Calculated properties

r2SCAN+rVV10 gives Sc3CuN (R-3c) an asymmetry η of the gradient at Sc of 0.09 and a quadrupole coupling of ⁴⁵Sc of 33.41 MHz.